Computed values

With r²SCAN+U, we obtain for orthorhombic V₂O(PO₄)₂ (space group Pnma, no. 62) a mean electron effective mass of 47.00 m_e. With r²SCAN+U+rVV10, we obtain for monoclinic SrMnSn₂Br₈ (space group P2/m, no. 10) a mean electron effective mass of 0.90 m_e. Calculations on C11H13ON4Cl (space group P1) with r²SCAN+rVV10 yield a mean electron effective mass of 3.70 m_e. With r²SCAN+rVV10, we obtain for triclinic P₄O₇Se (space group P1̄, no. 2) a mean electron effective mass of 1.60 m_e.